DFT results

Formula & Space group & System & Theory & Remark & Result \\
\hline
gas-phase dissociation Rh(thd)(CO)⁺ → Rh(CO)⁺ + thd & - & thd: 2,2,6,6-tetramethyl-3,5-heptanedionato & ωB97M-V//ωB97X-D3(BJ) & not checked against measurements & dissociation energy D_0 3.78 eV \\
TiO$_{2}$ in the rutile structure with Be on 1 of the Ti sites and F on 2 of the O sites in 16 formula units & - & space group P1, lowest-energy configuration sampled, fully relaxed at zero pressure, a ≤ b in the parent rutile frame & DFT (PBEsol) & the same calculation in r2SCAN+rVV10 missed its lab check; the rutile cell is partly reconstructed; the rutile cell can't hold a distortion that may lower it; undoped rutile TiO2 comes out much too soft & soft TO mode frequency for E ∥ a 72 cm-1; wavenumber of the soft transverse optical phonon polarised along b 85 cm-1; soft-mode frequency along the c axis 79 cm-1; a-axis soft-mode contribution normalized to the a-axis ionic dielectric constant 0.27; soft-mode dielectric strength normalised to the sum over all polar phonons (E ∥ b) 0.28; proportion of the ionic dielectric response along c arising from the soft phonon 0.23 \\
glassy phosphosilicate network of composition Si$_{32}$P$_{4}$O$_{74}$ with 0.125 P atoms per Si & - & reaction P-O + NH3 → P-NH2 + H-O of one molecule with one P-O bond, one bond selected for low E$_{TS}$, r = 1.59 Å, CN(attacked P) = 4 O, CN(leaving O) = 2 P, θ(P–O–P) = 132° & r2SCAN+rVV10 & not checked against measurements; the glass is a bond-switching model & encounter complex energy relative to the infinitely separated molecule and glass -0.39 eV \\
CCHCH(O)CC* fragmentation step giving CCCHO* + CHC* on an Ru(10$\bar{1}$5) slab & - & - & rev-vdW-DF2 & - & transition-state C–C bond length for the bond being broken 2.27 Å; absolute value of the transition-state imaginary frequency, frozen slab 377 cm-1; net charge on the adsorbate at the saddle point (Bader partitioning) -1.60 e; ZPE correction to the forward barrier -0.11 eV \\
amorphous InGaZnO$_{4}$ & - & Ga atom (bonded to 5 O; to 4 O without the defect; 2.53 Å from the defect) (the higher in coupling of 2 such) at interstitial H (charge -1; as a hydroxyl; nearest metals Ga at 2.5 Å, Ga at 2.5 Å, Ga at 2.8 Å, Ga at 2.9 Å and In at 3.0 Å) & r2SCAN meta-GGA & such values missed their lab check; a learned potential made the glass; metals trap two of the electrons, and in HSE06 such forms are almost never as stable as charge +1; includes a lasting rearrangement of the glass & NQCC C_Q for Ga-71 15.6 MHz; electric field gradient asymmetry parameter 0.61 \\
polar orthorhombic (Pca21) Hf0.5Zr0.5O2 with Sc on 6.25% of the cation sites and compensating vacancies on 1.56% of the O sites & - & (111) film at +2% biaxial strain, one quasi-random Hf15Zr15Sc2O63 cell, uniform polarization reversal with the polar and spacer layers swapping roles & r2SCAN meta-GGA & not checked against measurements & ferroelectric switching barrier 31.3 meV per formula unit; energy difference between the reversed and initial states at fixed dopant positions 3.2 meV per formula unit; half of the polarisation reversal 2P_s along the c-axis 42.2 μC/cm2 \\
reactant complex of the gas-phase reaction Ru(EtCp)2 + C6H5OH → Ru(OC6H5)(EtCp) + EtCpH & - & singlet; second reactant: a molecular model of a phenolic hydroxyl; surface modeled: an oxidised carbon mask, or a resist; EtCpH: 1-ethylcyclopentadiene & r2SCAN-D4//ωB97X-D3(BJ) & not checked against measurements & relative enthalpy at 298 K (vs. separated reactants) -32.2 kJ/mol \\
gas-phase ion-pair formation e⁻ + Y(EtCp)3 → Y(EtCp)2⁺ (rearranged) + EtCp⁻ + e⁻ & - & - & B2GP-PLYP-D3(BJ)//ωB97X-D3(BJ) & not checked against measurements & 0 K thermochemical limit for the reaction 6.70 eV \\
amorphous HfO2 with 6.7 OH per nm² & - & H2 adsorbed on a full inhibitor layer of butylphosphonic acid (bound by BuPO3H2 + OH* → PC4H10O3* + H2O; 3.3 per nm²), 1.19 nm² cell, gas at 10 Pa & transition-state theory on HSE06-D3(BJ)//r2SCAN+rVV10 & r2SCAN+rVV10 missed its lab check on layers' densities and losses; one patch of a glass that a learned potential made & log10 of the equilibrium fractional coverage by the intact molecule at 250 °C, ignoring reactions -6.5 \\
reaction CH3O* + NH3* → CH3OH* + NH2* on N-terminated ε-TaN(10-11) & - & - & RPBE//rev-vdW-DF2 & - & activation barrier with respect to the separately adsorbed reactants 1.28 eV \\
w-GaN:Lu with Lu at 16.7% of cation sites & - & single-domain (0001) epitaxial film, -2% biaxial strain, alloy modeled by one Ga$_{40}$Lu$_{8}$N$_{48}$ SQS & r2SCAN+rVV10 & not checked against measurements & e33 0.81 C m⁻²; e31 -0.61 C m⁻²; e15 -0.43 C m⁻²; e$_{31}$,f -0.91 C m⁻² \\
atomic H adsorbed on Al/Sc-terminated Al3Sc(111) precovered with 6.9 H per nm² & - & 2.03 nm² cell & rev-vdW-DF2 & the search may have missed a lower arrangement of the layer & q$_{Bader}$(ads) -0.82 e; work function change upon adsorption, ΔΦ -0.01 eV; largest harmonic frequency of the adsorbed species 1014 cm-1 \\
Cu(111) surface carrying 9.1 adsorbed iodine atoms per nm², with no termination before adsorption & - & reaction HI(g) → I(surface) + 1/2 H2(g), surface unit cell of 0.66 nm² & rev-vdW-DF2//r2SCAN+rVV10 & r2SCAN+rVV10 missed its lab check; a rebuilt layer, which a real surface needn't reach & integral reaction energy at this coverage, averaged from zero coverage -1.13 eV \\
the gas-phase ligand exchange Si(CH3)3(N(CH3)2) + AlCl3 → SiCl(CH3)2(N(CH3)2) + Al(CH3)Cl2 & - & - & ωB97M-V//ωB97X-D3(BJ) & - & κ$_{Eck}$ at 100 °C for the highest-lying TS 1; κ$_{Eck}$ at 200 °C for the highest-lying TS 1; κ$_{Eck}$ at 300 °C for the highest-lying TS 1; κ$_{Eck}$ at 400 °C for the highest-lying TS 1 \\
gaseous Al2Cl6⁺ & - & doublet, cation of: aluminium trichloride dimer & ωB97X-D3(BJ) & - & R_Al–Al 3.090 Å; closest Al-Cl distance 2.044 Å \\
gaseous CoCl2(NH2) & - & name: amidodichlorocobalt & PBE0-D3(BJ)//ωB97X-D3(BJ) & not checked against measurements; not a one-electron transition, so may not be a spectrum's first strong band & vertical detachment energy of the anion 3.63 eV \\
ζ-niobium pentoxide & - & Al$_{Nb}$ center & r2SCAN with HSE06 band edges & a further charge may be stable & highest stable charge q 0.00 e; lowest charge state that is stable -2 e \\
reaction Al(CH3)* + H* → Al* + CH4* on Al-terminated θ-CuAl2(001) & - & - & harmonic transition-state theory on RPBE//rev-vdW-DF2 & a lower minimum lies just before the saddle & log10 of the forward rate constant in site⁻¹ s⁻¹ at 200 °C and unit coverages -3.1; log10 of the forward rate constant in site⁻¹ s⁻¹ at 300 °C and unit coverages -0.4; log10 of the forward rate constant in site⁻¹ s⁻¹ at 400 °C and unit coverages 1.4 \\
gaseous AlCl2(dmae) & - & name: dichloro(2-dimethylaminoethoxo)aluminium & binary-encounter-Bethe (BEB) theory on Hartree-Fock orbitals with an ωB97M-V threshold & not checked against measurements & total electron ionization (EI) cross-section maximum 21.4 Å²; peak position of the electron-impact ionization cross section 78 eV \\
gas-phase reaction SbH2(iBu) → SbH3 + Me2C=CH2 & - & - & CCSD(T)//PBE0-D3(BJ) & not checked against measurements & single-step barrier height in enthalpy at 298 K 231.1 kJ/mol \\
IrSi & Pnma & randomly placed Si vacancies, 12.0 per 100 lattice sites, or 24% of the Si sites, atoms at rest, averaged over directions & PBEsol + Kubo-Greenwood & not checked against measurements; part may come from the host's own distortion; a cell changed shape, which a film might not allow & residual resistivity ρ$_{0}$ 177 micro-ohm cm; specific residual resistivity of the defects ρ$_{0}$/c 15 μΩ cm per % of sites \\
Si$_{0.5}$Ge$_{0.5}$(100)-(2×1) with the dangling bond of each dimer atom saturated by one H & - & reaction Si-H* + AsH3 → Si-AsH2* + H2, 1.22 nm² surface unit cell & optB88-vdW//r2SCAN+rVV10 & r2SCAN+rVV10 missed its lab check on barriers; one random arrangement of the alloy & activation barrier from the adsorbed state 1.95 eV; E$_{TS}$ relative to the separated reactants 1.68 eV \\
dissociation of adsorbed CH$_{3}$C(CH$_{2}$)NCCHN into adsorbed CH$_{2}$C(CH$_{2}$)NCCHN and an adsorbed H atom on Ni-terminated δ-Ni$_{2}$Si(100) (axes b < a < c) & - & - & harmonic transition-state theory on r2SCAN+rVV10//rev-vdW-DF2 & the same calculation in rev-vdW-DF2 missed its lab check on barriers & base-10 logarithm of the forward reaction rate constant in s⁻¹ at 200 °C 6.4; base-10 logarithm of the forward reaction rate constant in s⁻¹ at 300 °C 7.5; base-10 logarithm of the forward reaction rate constant in s⁻¹ at 400 °C 8.2; base-10 logarithm of the per-site reverse rate constant in s⁻¹ at 300 °C and unit coverages 8.7 \\
α-cristobalite SiO$_{2}$(101) surface with 4.9 single silanol groups per nm² & - & band of the symmetric Si-O stretch of O bonded to C and Si (mixed with the skeletal bend at Si bonded to C and three O; the higher in wavenumber of 2 such; one mode per cell) at the reacting site after the step O-H* + SiPh(OMe)3 → O-SiPh(OMe)2* + MeOH, 1.6 nm² supercell & rev-vdW-DF2 & such values missed their lab check in r2SCAN+rVV10; the product may have lower forms & harmonic vibrational frequency 757 cm-1 \\
reaction MoO2(acac)2* → MoO2(acac)* + acac* on Mo(111) & - & acac: acetylacetonate & RPBE//rev-vdW-DF2 & no saddle, as the path falls straight to the products & ΔE$_{max}$ of the proposed path vs. adsorbed reactant 0.00 eV; energy of the highest point on the proposed path relative to the gas-phase reactant -3.30 eV \\
gaseous SeMe2⁺ & - & doublet, cation of: dimethylselenium & ωB97X-D3(BJ) & - & zero-point vibrational energy (ZPVE) 2.021 eV \\
antipolar orthorhombic (Pbca) ZrO$_{2}$ with V on 12.5% of the cation sites and charge-compensating vacancies on 3.12% of the cation sites & - & no applied stress, one SQS realization with cell contents Zr$_{27}$V$_{4}$O$_{64}$ & r2SCAN+rVV10 & - & effective coordination number around V 3.9; average bond length of V 1.801 Å; effective coordination number around Zr 6.7; average bond length of Zr 2.140 Å; effective coordination number around O 3.0; average bond length of O 2.074 Å \\
Hf & P63/mmc & slip by 1/3[-12-10] on (10-10), under 3% tensile strain along the plane's normal, counting the work against that constant stress & PBEsol on r2SCAN geometries & not checked against measurements & unstable stacking energy, atoms relaxed only perpendicular to the fault plane 253 mJ/m² \\
gaseous CdI & - & name: cadmium monoiodide & B2GP-PLYP-D3(BJ)//ωB97X-D3(BJ) & not checked against measurements; probably a little low, as the bonds to iodine come out too short & vertical electron affinity 2.06 eV; vertical detachment energy of the anion 2.64 eV \\
Ga DB backed by three N atoms near the interface of SiO$_{2}$ with the polar faces of Al$_{0.25}$Ga$_{0.75}$N & - & 0.6 Å into the Al0.25Ga0.75N from interface 1, the metal face, (0001), of Al0.25Ga0.75N against SiO2, total charge 0, reaction: Ga• + H2 → Ga-H + H & r2SCAN + transition-state theory with a kT/h prefactor & one path at one site in one model; the H2 is bound to the site; the released atom ends up bonded, not free; not checked against measurements & log10(k$_{f}$/s⁻¹) with zero-point energy correction at 125 °C 2.4; log10(k$_{f}$/s⁻¹) with zero-point energy correction at 400 °C 6.9; log10 of the ZPE-corrected reverse rate constant in s⁻¹ at 125 °C 5.4; log10 of the ZPE-corrected reverse rate constant in s⁻¹ at 400 °C 8.7 \\
F-terminated m-HfO$_{2}$($\bar{1}$11) (18.3 F nm⁻²) & - & reaction Hf* + 4 F* + 2 C2H6(g) → Hf vacancy + HfF2(C2H5)2(g) + 2 HF(g) at a top Hf atom (originally bonded to already come out onto the surface, 6.3 Å from its site, and has 6 F), reconstructed surface, 1.31 nm² cell & ωB97M-V//r2SCAN+rVV10 & r2SCAN+rVV10 missed its lab check on which materials etch; the surface has many rebuilt forms, and lower ones may exist; the surface is metastable, as it has a lower form & overall reaction energy, normalised to the number of atoms removed 7.69 eV \\
gas-phase reaction [AlH2(NEt2)]2 → 2 AlH2(NEt2) & - & - & a collision-limit estimate on CCSD(T)//PBE0-D3(BJ) & not checked against measurements & log10(k∞,max/s⁻¹) at 200 °C -4.9; log10(k∞,max/s⁻¹) at 300 °C -0.5; log10(k∞,max/s⁻¹) at 400 °C 2.6 \\